Computed values

Formula; Case; Method; Remark; ¹⁷O Fermi contact term [MHz]; Electron–nuclear dipolar coupling constant T for ¹⁷O (A∥ = A_iso + 2T) [MHz]
m-hafnium(IV) oxide; (F_O + Sn_Hf) complex, charge 0, spin 1/2, on the O site with 3 Hf at a mean 2.08 Å, about C1 symmetry, nucleus: O with 3 Hf at 2.13 to 2.21 Å and 1 Sn at 2.21 Å, 2.21 Å from the atom with the most spin; r2SCAN on HSE06 geometries; "this charge is never the stable one; in a test radical the isotropic part was over 25% off the all-electron value"; -94.7; -12.7